First-principles data

With BLYP, we obtain for MnCo in Pmma a density of states within about 0.4 eV of the Fermi level of 1.161 states/eV per atom.

With r²SCAN, we obtain for Lu3Pd4 in R-3 a density of states within about 0.4 eV of the Fermi level of 0.439 states/eV per atom.

With HISS, we obtain for a neutral carbon-site vacancy (site 7 of 7) in Ta4Nb2TiC7 in Cm (calculated in a cell of 42 atoms) a density of states within about 0.4 eV of the Fermi level of 0.276 states/eV per atom.

With HSE03, we obtain for a cadmium-for-magnesium substitution (site 4 of 7) in Mg14YSn in Amm2 (1 in every 42 substituted) a density of states within about 0.4 eV of the Fermi level of 0.418 states/eV per atom.

Calculations on Ba2CaMnO6 in Fm-3m with r²SCAN yield a density of states within about 0.4 eV of the Fermi level of 0.927 states/eV per atom, a spin polarisation near the Fermi level of 22.95 % and a largest spin moment on one atom of 1.967 μB.

With r²SCAN, we obtain for a neutral silicon antisite on the copper site in Ca2Ni3CuSi2 in P3m1 (calculated in a cell of 32 atoms) a density of states within about 0.4 eV of the Fermi level of 0.461 states/eV per atom.

With r²SCAN+SOC, we obtain for a lead-for-indium substitution (6-fold site) in Pd2In3 in P-3m1 (doped with 5.56% lead) a density of states within about 0.4 eV of the Fermi level of 0.276 states/eV per atom.

With GGA-PBEsol, we obtain for an yttrium-for-lanthanum substitution in La2Pd3AuAs4 in C222 (1 in every 6 substituted) a density of states within about 0.4 eV of the Fermi level of 0.365 states/eV per atom.

With SG4, we obtain for CuAl7 in P4/mmm (remark: doubtful) a density of states within about 0.4 eV of the Fermi level of 0.353 states/eV per atom.

With HSEsol, we obtain for La2AgCu3As4 in P-4m2 a density of states within about 0.4 eV of the Fermi level of 0.132 states/eV per atom.

With revTPSS, we obtain for Pd7WAl16 in Fmmm (close dopant pair) a density of states within about 0.4 eV of the Fermi level of 0.388 states/eV per atom.

Calculations on a manganese-for-magnesium substitution (next to 4 Ir, 4 Mg and 3 Si) in Mg3Ir2ZnSi2 in P3m1 (1 in every 12 substituted) with optB88-vdW yield a density of states within about 0.4 eV of the Fermi level of 0.280 states/eV per atom, a spin polarisation near the Fermi level of 6.45 %, a net spin moment of the cell of 4.064 μB and a largest spin moment on one atom of 3.917 μB.

Calculations on Au5Ag4Zn4 in P-1 with LDA (remark: doubtful) yield a density of states within about 0.4 eV of the Fermi level of 0.304 states/eV per atom.

Calculations on Mo3AsP2 in R32 with HSE yield a density of states within about 0.4 eV of the Fermi level of 0.324 states/eV per atom.

Calculations on Ni5InP in P4/mmm with GGA-PBEsol yield a density of states within about 0.4 eV of the Fermi level of 0.420 states/eV per atom.

With BLYP, we obtain for a neutral copper-site vacancy (site 2 of 2) in Ba2Cu3O5 in Cmmm (calculated in a cell of 50 atoms) a density of states within about 0.4 eV of the Fermi level of 0.332 states/eV per atom.

With rev-vdW-DF2, we obtain for ZrTaSnTe6 in P1 a density of states within about 0.4 eV of the Fermi level of 0.465 states/eV per atom.

With r²SCAN, we obtain for a neutral germanium-site vacancy in GaGeSb in P-3m1 (calculated in a cell of 24 atoms) a density of states within about 0.4 eV of the Fermi level of 0.251 states/eV per atom.

Calculations on Cu2Cr3SbS8 in R-3m with GGA-PBEsol yield a density of states within about 0.4 eV of the Fermi level of 0.384 states/eV per atom, a spin polarisation near the Fermi level of 53.42 % and a largest spin moment on one atom of 2.550 μB.

With r²SCAN+rVV10+SOC, we obtain for Li substituting for Pd in Hf3Pd3Zn2 in P63/mcm (1 in 12) a density of states within about 0.4 eV of the Fermi level of 0.585 states/eV per atom.

With r²SCAN+D3(BJ)-ATM, we obtain for a neutral indium-site vacancy (next to 3 In and 2 Zn) in BaZnIn6 in P4/mmm (calculated in a cell of 32 atoms) a density of states within about 0.4 eV of the Fermi level of 0.301 states/eV per atom.

With GGA-PBEsol, we obtain for NdIrInAl2Ga2 in P-4m2 a density of states within about 0.4 eV of the Fermi level of 0.995 states/eV per atom, a spin polarisation near the Fermi level of 69.16 %, a largest spin moment on one atom of 2.999 μB and an energy of mixing from NdIrInGa4 and NdIrInAl4 in the P4/mmm structure of 0.033 meV/atom.

With HSE, we obtain for a germanium-for-silicon substitution in Pt2ZnSi2 in C2/m (doped with 8.33% germanium) a density of states within about 0.4 eV of the Fermi level of 0.224 states/eV per atom.

With HISS, we obtain for a neutral calcium antisite on the gallium site in Ca2Cu3Ga in P63/mmc (calculated in a cell of 36 atoms) a density of states within about 0.4 eV of the Fermi level of 0.370 states/eV per atom.